trigonal CrMoP2 (space group P-3m1), 3 + 3 superlattice / MACE-MPA-0 (machine-learned potential) / formation enthalpy: -0.56 eV per atom
Hf4V (space group C2/m) / BEEF-vdW / magnetic moment: 0.36 μB per atom